Computed values

A full inhibitor layer of N,N-dimethylaniline (bound by PhNMe2 → C8H10N* + ½ H2) on clean Mo(110) (lateral cell area 1.54 nm², 2.0 molecules per square nanometre) was studied in r2SCAN+rVV10, where its mean surface-adsorbate C-Mo bond length equals 2.43 Å, its mean surface-adsorbate N-Mo bond length equals 2.24 Å, its average Bader charge on each molecule's largest adsorbed fragment equals -1.69 e and its Δμ per cell vs. the uninhibited surface (positive for positive end outward) equals 1.71 e Å.